When Y4ScMg in P4/mmm is calculated with r²SCAN, the permittivity at 633 nm (ε1) is -0.39 and the permittivity at 633 nm (ε2) is 16. When CoPd2Te6 in C2/m is calculated with r2SCAN+rVV10, the permittivity at 633 nm (ε1) is -9.1 and the permittivity at 633 nm (ε2) is 24.